First-principles data

cubic Se [Pm-3m, cubic] was studied in PBE+D3(BJ), where its density of electronic states g(E) within roughly 0.2 eV on either side of the Fermi level equals 0.479 states/eV per atom, its avg. Fermi velocity v_F equals 16.35 10⁵ m/s and its total energy with respect to the P3121 structure equals 105.0 meV/atom.
cubic YGa6 [Pm-3m, cubic] was studied in rSCAN, where its density of electronic states g(E) within roughly 0.2 eV on either side of the Fermi level equals 0.611 states/eV per atom.
orthorhombic HfW [Cmmm, orthorhombic] was studied in DFT (PBEsol), where its density of electronic states g(E) within roughly 0.2 eV on either side of the Fermi level equals 1.187 states/eV per atom and its avg. Fermi velocity v_F equals 5.005 10⁵ m/s.
Within r2SCAN meta-GGA, HfZrN2 [P-3m1] (+1.5% uniaxial strain along [11-20], other dimensions held) is found to have a density of electronic states g(E) within roughly 0.2 eV on either side of the Fermi level of 0.257 states/eV per atom, an energy relative to the unstrained structure of 4.097 meV/atom and a σ (uniaxial, tension positive) of 7.681 GPa.
Within vdW-DF2, Cs-I (-1.6% axial strain in the [001] direction) is found to have a density of electronic states g(E) within roughly 0.2 eV on either side of the Fermi level of 0.973 states/eV per atom and an avg. Fermi velocity v_F of 6.447 10⁵ m/s.
Within DFT (PBEsol), Bi-I (remark: doubtful: the k-mesh, or the interpolation on it, may be too coarse) is found to have a density of electronic states g(E) within roughly 0.2 eV on either side of the Fermi level of 0.060 states/eV per atom.
orthorhombic W2O3Te3 [Cmmm, orthorhombic] was studied in DFT (PBEsol), where its density of electronic states g(E) within roughly 0.2 eV on either side of the Fermi level equals 0.436 states/eV per atom.
Within DFT-LDA, hexagonal ZrNbN2 [P-6m2, hexagonal] (+3% isotropic strain within the (0001) plane) is found to have a density of electronic states g(E) within roughly 0.2 eV on either side of the Fermi level of 0.476 states/eV per atom, an avg. Fermi velocity v_F of 4.175 10⁵ m/s, an energy relative to the unstrained structure of 37.37 meV/atom and a ⟨σ_∥⟩ (tension positive) of 17.19 GPa.
trigonal ZrV2SSe5 [P3m1, trigonal] (-1.2% isotropic strain within the (0001) plane) was studied in r2SCAN meta-GGA, where its density of electronic states g(E) within roughly 0.2 eV on either side of the Fermi level equals 0.397 states/eV per atom, its spin polarization ratio near the Fermi energy equals 66.87 % and its maximum atom-resolved spin moment equals 1.340 Bohr magnetons.
AuC6 [P6/mmm] (at 3 GPa) was studied in DFT (PBE) (remark: doubtful: it relaxed to a cell whose proportions differ from the given one's by over 8%), where its density of electronic states g(E) within roughly 0.2 eV on either side of the Fermi level equals 0.196 states/eV per atom.
Within DFT (PBE), Nb2NO [R-3m] is found to have a density of electronic states g(E) within roughly 0.2 eV on either side of the Fermi level of 0.513 states/eV per atom and an avg. Fermi velocity v_F of 5.024 10⁵ m/s.
Within WC, rhombohedral ZrMoN2 [R-3m, rhombohedral] (-1.5% isotropic strain within the (0001) plane) is found to have a density of electronic states g(E) within roughly 0.2 eV on either side of the Fermi level of 0.507 states/eV per atom.
Within DFT (PBEsol), rhombohedral Ti5C2N3 [R-3m, rhombohedral] is found to have a density of electronic states g(E) within roughly 0.2 eV on either side of the Fermi level of 0.318 states/eV per atom.
Within DFT (PBE), orthorhombic NbTi3Ge4 [Pmmm, orthorhombic] (under +4.5% shear between [100] and [001]) is found to have a density of electronic states g(E) within roughly 0.2 eV on either side of the Fermi level of 0.572 states/eV per atom.
LuNi5 [P6/mmm] (+2% uniaxial strain along [1-100]) was studied in r2SCAN meta-GGA, where its density of electronic states g(E) within roughly 0.2 eV on either side of the Fermi level equals 0.786 states/eV per atom, its spin polarization ratio near the Fermi energy equals -56.31 % and its maximum atom-resolved spin moment equals 0.488 Bohr magnetons.
Within rSCAN, rocksalt ZrN (+1.2% isotropic strain within the (001) plane) is found to have a density of electronic states g(E) within roughly 0.2 eV on either side of the Fermi level of 0.329 states/eV per atom, an avg. Fermi velocity v_F of 10.24 10⁵ m/s, an energy relative to the unstrained structure of 6.156 meV/atom and a ⟨σ_∥⟩ (tension positive) of 6.931 GPa.
trigonal Hf2TiN3 [P-3m1, trigonal] was studied in DFT (PBE), where its density of electronic states g(E) within roughly 0.2 eV on either side of the Fermi level equals 0.354 states/eV per atom.
Within DFT (PBE), LiCaCu4 [Cmmm] (+1.5% biaxial strain in the (100) plane) is found to have a density of electronic states g(E) within roughly 0.2 eV on either side of the Fermi level of 0.395 states/eV per atom, an energy relative to the unstrained structure of 1.810 meV/atom and a ⟨σ_∥⟩ (tension positive) of 1.228 GPa.
Within DFT (PBEsol), trigonal NbW3CrN5 [P3m1, trigonal] (-1% isotropic strain within the (0001) plane) is found to have a density of electronic states g(E) within roughly 0.2 eV on either side of the Fermi level of 0.562 states/eV per atom and a spin polarization ratio near the Fermi energy of 17.13 %.
Within DFT (PBEsol), cubic ScSn2 [Fd-3m, cubic] is found to have a density of electronic states g(E) within roughly 0.2 eV on either side of the Fermi level of 1.212 states/eV per atom.
Within r2SCAN+rVV10, θ-Al2Cu [I4/mcm, tetragonal] is found to have a density of electronic states g(E) within roughly 0.2 eV on either side of the Fermi level of 0.317 states/eV per atom.
Within r2SCAN+D4, HgTe [P63/mmc] (remark: doubtful) is found to have a density of electronic states g(E) within roughly 0.2 eV on either side of the Fermi level of 0.176 states/eV per atom.
CrNbO2S2 [Cmmm] was studied in DFT-LDA, where its density of electronic states g(E) within roughly 0.2 eV on either side of the Fermi level equals 0.424 states/eV per atom, its spin polarization ratio near the Fermi energy equals 44.32 % and its maximum atom-resolved spin moment equals 2.537 Bohr magnetons.
Within DFT (PBE), TaNbRu5Co [Immm] is found to have a density of electronic states g(E) within roughly 0.2 eV on either side of the Fermi level of 1.157 states/eV per atom, an arithmetic mean of the Voigt and Reuss shear moduli of 124.0 GPa, a Hill Young's modulus E_H of 322.2 GPa, a Poisson's ratio (Hill) of 0.298, an aggregate compressional wave velocity V_P of 5.976 km/s and a v_t (polycrystal) of 3.202 km/s.